Computed values

Crystal; Space group; Case; observed; Theory; Result
Cs2MgBrCl3; Pnma; -; -; DFT (r2SCAN); "density ρ 3.14 g cm⁻³; decomposition energy ΔEd (compound minus competing phases) 25 meV per atom; atomization energy per atom 3.37 eV atom⁻¹"
Li3ScIrO6; C2; -; -; DFT (r2SCAN); "density ρ 5.17 g cm⁻³; decomposition energy ΔEd (compound minus competing phases) 54 meV per atom; atomization energy per atom 5.03 eV atom⁻¹"
NaPt2B2; Fddd; -; -; DFT-PBE; "density ρ 9.48 g cm⁻³; decomposition energy ΔEd (compound minus competing phases) 55 meV per atom; atomization energy per atom 5.21 eV atom⁻¹; electronic DOS g(EF) 0.27 per eV per atom"
K4ScCr2F12; Cm; -; -; r2SCAN+U; "density ρ 3.07 g cm⁻³; decomposition energy ΔEd (compound minus competing phases) 40 meV per atom"
BiOF; P63mc; -; BiOF (E0_1 type, P4/nmm): density = 9.1 g/cm³; DFT (r2SCAN); "density ρ 9.58 g cm⁻³; decomposition energy ΔEd (compound minus competing phases) 124 meV per atom"
PbPS3; P21/c; -; density = 4.79 g/cm³ (monoclinic, single crystal, X-ray); DFT-PBE; "density ρ 4.52 g cm⁻³; decomposition energy ΔEd (compound minus competing phases) -30 meV per atom; atomization energy per atom 3.56 eV atom⁻¹"
Cu2GeSe3; Cc; no spin; Cu2GeSe3 (tetragonal): density = 5.57 g/cm³ (experimental, not X-ray); DFT (r2SCAN); "density ρ 5.61 g cm⁻³; atomization energy per atom 3.50 eV atom⁻¹"
Ti2OsPt; I4/mmm; -; -; DFT-PBE; "density ρ 13.02 g cm⁻³; atomization energy per atom 6.82 eV atom⁻¹; electronic DOS g(EF) 1.09 per eV per atom"
Hg3Al2Br8; P-1; -; -; r2SCAN+D4; "density ρ 4.86 g cm⁻³; decomposition energy ΔEd (compound minus competing phases) 8 meV per atom"
H2Si3O5; Ama2; -; -; DFT (r2SCAN); "density ρ 1.20 g cm⁻³; decomposition energy ΔEd (compound minus competing phases) 39 meV per atom; atomization energy per atom 5.52 eV atom⁻¹"
Rb3I2; R32; -; -; rev-vdW-DF2; "density ρ 2.83 g cm⁻³; decomposition energy ΔEd (compound minus competing phases) 88 meV per atom"
K4PtSe5; Pmm2; no spin; -; r2SCAN+rVV10; "density ρ 4.52 g cm⁻³; atomization energy per atom 3.31 eV atom⁻¹"